| formula | case | functional | remark | Ti 2p3/2 core-level binding energy (CLBE, from the surface's pre-adsorption vacuum level, aligned to one measured peak) [eV] |
|---|---|---|---|---|
| OH-terminated anatase TiO₂(001) (4.7 terminal OH nm⁻²) | Ti atom (in ClHOTi; bonded to O and Cl, and to 2 O of the surface) of the adsorbed product of the step (O)2TiCl2* + H2O → (O)2TiCl(OH)* + HCl (earlier: TiCl4 binds at O-H and loses Cl as HCl, then the grafted group loses Cl as HCl to another O-H), θ = 0.78 nm⁻² | r2SCAN ΔSCF on r2SCAN+rVV10 geometries | its lab check passed, but had no case like this; the real surface's full reconstruction is left out; its calibration, in a metal, may not carry over; the product may have lower forms; less sure for a transition metal in a compound | 463.04 |